Formula, Space group, System, Method, Remark, In 3d binding energy shift with respect to the corresponding site in the pristine bulk [eV], ΔE_B(In 3d) relative to the perfect-crystal In site average [eV]
InGaZnO4 (IGZO), "P2/m, #10", "S_O center, Ga and Zn ordered in rows, charge 0, on the O site with 1 Ga at 1.94 Å and 3 In at 2.21 to 2.23 Å, atom: In with 5 O at 2.13 to 2.26 Å and 1 S at 2.46 Å, 2.5 Å from the defect", PBEsol ΔSCF on r2SCAN geometries, "such values missed their lab check, which had only other elements", -0.01, 0.01